DFT (r2SCAN) predicts that monoclinic AuNiSr₄ (space group C2/c, monoclinic) has a gold electric field gradient (V_zz) of 8.34 ×10²¹ V/m² and an Au quadrupolar asymmetry parameter η_Q of 0.12.
DFT (r2SCAN) predicts that tetragonal AuPtPdZr (space group I-4m2, tetragonal) has a gold electric field gradient (V_zz) of -19.4 ×10²¹ V/m², an Au quadrupolar asymmetry parameter η_Q of 0.00, an absolute value of eQV_zz/h at the gold nucleus of 256 MHz and a highest nuclear quadrupole resonance frequency of gold of 128 MHz.
r²SCAN+rVV10 predicts that monoclinic VAuTe₄ (space group P2₁/c, monoclinic) has a gold electric field gradient (V_zz) of -1.73 ×10²¹ V/m², an Au quadrupolar asymmetry parameter η_Q of 0.98, an absolute value of eQV_zz/h at the gold nucleus of 22.9 MHz and a highest nuclear quadrupole resonance frequency of gold of 13.2 MHz.
DFT (r2SCAN) predicts that cubic RuCoMg₂La₆ (space group Fm-3m, cubic) has a cobalt electric field gradient (V_zz) of 0.00 ×10²¹ V/m².
DFT (r2SCAN) gives orthorhombic La₃Si (space group Cmcm, orthorhombic) a silicon electric field gradient (V_zz) of -1.43 ×10²¹ V/m² and a Si quadrupolar asymmetry parameter η_Q of 0.90.
DFT (r2SCAN) gives orthorhombic Al₃AuSc₂ (space group Pmm2, orthorhombic) a gold electric field gradient (V_zz) of 33.8 ×10²¹ V/m², an Au quadrupolar asymmetry parameter η_Q of 0.21, an absolute value of eQV_zz/h at the gold nucleus of 446 MHz and a highest nuclear quadrupole resonance frequency of gold of 225 MHz.
r²SCAN+rVV10 gives orthorhombic C₁₀H₁₀AuCl₅N₂ (space group Ibam, orthorhombic) a gold electric field gradient (V_zz) of -1.82 ×10²¹ V/m² and an Au quadrupolar asymmetry parameter η_Q of 0.47.
DFT (r2SCAN) gives Mg2PdAu (space group P4/mmm) a gold electric field gradient (V_zz) of -4.54 ×10²¹ V/m², an Au quadrupolar asymmetry parameter η_Q of 0.00, an absolute value of eQV_zz/h at the gold nucleus of 60.0 MHz and a highest nuclear quadrupole resonance frequency of gold of 30.0 MHz.